Compound  System  Method  Remark  Result
clean (111) surface of copper  band of the symmetric Ru-O stretch of O bonded to three Cu and Ru (mixed with the antisymmetric Cu-O stretch of O bonded to three Cu and Ru; one mode per cell) at the reacting site after the step RuO4 → RuO3* + O*, 0.9 nm² supercell  r2SCAN+rVV10  not checked against measurements; the product may have lower forms  I_IR per cell (E ⊥ surface) 1.5 km/mol
α-cristobalite SiO2(101) surface with 4.9 single silanol groups per nm²  band of the bend of OH bonded to Hf and Si (one mode per cell) at the reacting site before the step O-HfCl3* + HCOOH → O-HfCl2(O2CH)* + HCl (earlier: HfCl4 binds at O-H and loses Cl as HCl), 1.6 nm² supercell  rev-vdW-DF2  not checked against measurements  I_IR per cell (E ⊥ surface) 110 km/mol
a-InGaZnO4 with 6.9 surface OH sites per nm²  band of the antisymmetric Hf-Cl stretch of Cl bonded to Hf (one mode per cell) at the reacting site after the step O-H* + O-HfCl3* → (O)2HfCl2* + HCl (earlier: HfCl4 binds at O-H and loses Cl as HCl), 1.2 nm² supercell  PBEsol  not checked against measurements; one small patch, and a learned potential made the glass; the product may have lower forms  I_IR per cell (E ⊥ surface) 34 km/mol
OH/H-terminated AlN(10-10) (one OH on each surface Al, one H on each surface N)  band of the bend of OH bonded to Al (mixed with the Al-O stretch of OH bonded to Al; the higher in wavenumber of 2 such; one mode per cell) at the reacting site after the step O-H* + MoO2Cl2 → O-MoO2Cl* + HCl, 0.9 nm² supercell  rev-vdW-DF2  not checked against measurements; the product may have lower forms  I_IR per cell (E ⊥ surface) 2.4 km/mol
hydroxylated alpha-Al2O3 (1-102) carrying 4.1 × 10¹⁴ terminal and 4.1 × 10¹⁴ bridging OH per cm²  band of the rock of CH3 bonded to Si (the highest in wavenumber of 3 such; 3 modes per cell) at the reacting site after the step O-H* + SiMe3(NMe2) → O-SiMe3* + HNMe2, 1.2 nm² supercell  rev-vdW-DF2  not checked against measurements; the product may have lower forms  I_IR per cell (E ⊥ surface) 13 km/mol
H/Si(001)-(2×1) (fully covered apart from the reacting sites)  band of the rock of SiH3 bonded to Si (2 modes per cell) at the reacting site after the step Si2H6(g) → SiH3* + SiH3* (at the two atoms of one dimer (bare Si and bare Ge)), 2.4 nm² supercell  PBEsol  not checked against measurements; the product may have lower forms  I_IR per cell (E ⊥ surface) 0.9 km/mol
NH2/NH-terminated β-Si3N4(0001) (6.0 NH2 nm⁻², 6.0 NH nm⁻²)  band of the symmetric N-H stretch of NH2 bonded to Si (one mode per cell) at the reacting site after the step Ru(dmbd)(CO)3 → Ru(dmbd)(CO)2* + CO (dmbd = 2,3-dimethylbutadiene), 1.5 nm² supercell  PBEsol  not checked against measurements; the product may have lower forms  I_IR per cell (E ⊥ surface) 1.0 km/mol
clean (110) surface of molybdenum  band of the rock of CH3 bonded to N (mixed with the antisymmetric N-C stretch of CH3 bonded to N; the 4th highest in wavenumber of 4 such; one mode per cell) at the reacting site before the step NMe2* + H* → HNMe2 (earlier: HNMe2 dissociates at a bond to H), 1.1 nm² supercell  PBEsol  not checked against measurements  I_IR per cell (E ⊥ surface) 0.0 km/mol
p(2×2) asymmetric-dimer phase of bare Ge(100)  band of the rock of CH3 bonded to N (the highest in wavenumber of 4 such; one mode per cell) at the reacting site after the step SiMe3(NMe2) → SiMe3* + NMe2*, 1.3 nm² supercell  PBEsol  not checked against measurements; the product may have lower forms; rough, from few k-points  I_IR per cell (in-plane, x + y) 18 km/mol
hydroxylated monoclinic HfO2(-111), with 2.3 terminal OH and 2.3 bridging OH per nm²  band of the Hf-O stretch of OH bonded to two Hf (the lower in wavenumber of 2 such; one mode per cell) at the reacting site after the step O-H* + HfCl4 → O-HfCl3* + HCl, 1.3 nm² cell  r2SCAN+rVV10  not checked against measurements; the product may have lower forms; less sure, as it couples to atoms that were held  I_IR per cell (E ⊥ surface) 4.7 km/mol